Calculated properties

Q: What does r2SCAN+rVV10 give for BiThTe (Cmcm)?
A: The solar absorptivity of a planar surface is 57 %, the localised surface plasmon Q factor (−ε1/ε2) for 633 nm light is 0.00 and the reflectance at 633 nm is 40 %.

Q: What does DFT-r2SCAN give for BeTaB (I41md)?
A: The calculated bandgap is 0.00 eV.

Q: What does G0W0@r2SCAN (with r2SCAN's spin-orbit coupling added) give for SnIF (Ama2)?
A: The calculated direct bandgap Eg,dir (G0W0 with SOC) is 3.65 eV and the calculated energy difference between the lowest direct and fundamental quasiparticle gaps (G₀W₀ including spin–orbit coupling) is 0.10 eV.

Q: What does DFT-r2SCAN give for Nd3NbO7 (C2221)?
A: The bulk modulus B is 137 GPa.

Q: What does phonons alone in r2SCAN, at 300 K give for Pd2IrLi3 (P-6m2)?
A: The electron MFP at 300 K from r²SCAN is 23.8 nm.

Task: estimate the DFT-r2SCAN result for Hg2PbF6 (P-3m1).
Answer: total magnetic moment per atom 0.00 Bohr magnetons per atom

Q: What does r2SCAN+rVV10 give for Ag2BaGeSe4 (I222)?
A: The conduction-band density of states effective mass is 0.44 m_e, the lightest principal electron mass is 0.37 m_e, the electron effective mass in the heaviest direction is 0.53 m_e, the energy separation to the next conduction band at the CBM is 2.07 eV, the density of states effective mass of holes mdh is 0.38 m_e and the smallest principal effective mass of holes is 0.32 m_e.

Q: What does DFT-r2SCAN give for bismuth arsenate (P4/nbm)?
A: The theoretical density is 7.64 g cm⁻³, the decomposition energy ΔEd (compound minus competing phases) is 40 meV per atom and the cohesion energy is 4.14 eV atom⁻¹.
In experiments on BiAsO4 (monoclinic, P21/c), the density is 7.14 g/cm³ (298 K).